At the binary-encounter-Bethe (BEB) theory on G0W0 levels//ωB97X-D3(BJ) level, gaseous [InI3]2 (name: indium triiodide dimer) (remark: not checked against measurements) shows a Maxwellian electron-impact ionization rate coefficient at Te = 2 eV of 2.1e-15 m³/s, a Maxwellian electron-impact ionization rate coefficient at Te = 3 eV of 1.5e-14 m³/s, a Maxwellian electron-impact ionization rate coefficient at Te = 5 eV of 8.4e-14 m³/s and a Maxwellian electron-impact ionization rate coefficient at Te = 10 eV of 3.6e-13 m³/s. According to r2SCAN+rVV10, Pb/Ru(0001) (single adatom, 1 ML H in fcc hollows) has a nearest-neighbour distance to H at the preferred adsorption site of 2.25 Å, an elevation above the unadsorbed surface's outermost atom at the energetically lowest site of 1.51 Å, a net atomic charge from Bader analysis at the most stable site of 0.65 e and a Hirshfeld spin moment (absolute value) of the adsorbed atom at its global-minimum adsorption site of 0.00 Bohr magnetons.